First-principles data

We ran rev-vdW-DF2//r2SCAN+rVV10 on the reaction O-H* + Y(MeCp)3 → O-Y(MeCp)2* + MeCpH (first ligand exchange) on low-cristobalite SiO<sub>2</sub>(101) with 4.9 single silanol groups per square nanometre (1.63 nm² simulation cell) (remark: not checked against measurements) and found that its pre-reaction adsorption energy, negative when bound is -1.19 eV, its reaction energy ΔE, separated reactants → separated products is -0.75 eV, its reaction energy at the most stable site found, from separated reactants to separated products is -1.07 eV, its reaction energy ΔE, separated reactants → adsorbed products (before desorption) is -1.48 eV and its energy cost of desorbing the gaseous product from the surface is 0.73 eV. We ran ωB97M-V/SMD//B3LYP-D4 on the aqueous cleavage of the B-O bond of BF2-OSi(OH)3 (a cluster model of borosilicate glass) by HF with H3O⁺ (3 further explicit waters, etchant at 1 mol/L, its parts already together, associative path) (remark: this method missed its lab check; the change with temperature is unreliable; rough, as its top isn't a saddle) and found that its ΔG‡ at 80 °C (maximum rise in G from the reactants or any prior minimum) is 62.2 kJ mol⁻¹ and its base-10 logarithm of the per-bond Eyring rate in s⁻¹ at 80 °C and a pre-associated etchant concentration of 1 mol L⁻¹ is 3.7.